formula & case & method & calculated smallest valence-to-conduction band gap at the same k-point [eV] \\
\hline
3R-CuInO$_{2}$ & +0.5% axial strain in the [0001] direction & optB86b-vdW & 0.742 \\